{"compound": "Ca3Cu4Ge4", "space_group": "No. 71", "method": "r2SCAN+rVV10", "net spin moment [μB/atom]": 0.00}
{"compound": "Sc17CrIr6O36", "space_group": "P1", "method": "r2SCAN", "remark": "the magnetic order is undecided", "net spin moment [μB/atom]": 0.05}
{"compound": "Y3CrC3", "space_group": "No. 63", "method": "r2SCAN+rVV10", "net spin moment [μB/atom]": 0.08}
{"compound": "CaGeI4", "space_group": "No. 12", "method": "r2SCAN+rVV10", "net spin moment [μB/atom]": 0.00}